formula & system & theory & remark & result \\
\hline
interfacial W at coincident Rh(111)/TiN(001) & solute coverage 1 atom per 1.00 nm², 16:11 coincidence cell, 4.3° rotation, TiN strained 2.4% and -0.8% & DFT-r2SCAN & not checked against measurements; an idealized interface, with no sites tried inside the TiN; the host has moments that may be an artifact & free-surface segregation energy, solute on the TiN fracture surface, referenced to a substitutional site in bulk rhodium (negative if bound) 6.32 eV \\
Cu at the Rh/β-Si$_3$N$_4$ coincidence phase boundary, (111) plane of Rh against (0001) plane of β-Si$_3$N$_4$ & solute coverage 1 atom per 1.56 nm², 25:3 coincidence cell, 30° rotation, Si$_3$N$_4$ strained 2% and 2% & DFT-r2SCAN & not checked against measurements; an idealized interface, with no sites tried inside the Si3N4; the host has moments that may be an artifact; the fracture surfaces are metastable; includes a transfer of charge that parted faces wouldn't have & free-surface segregation energy, solute on the Si$_3$N$_4$ fracture surface, referenced to a substitutional site in bulk rhodium (negative if bound) 0.20 eV \\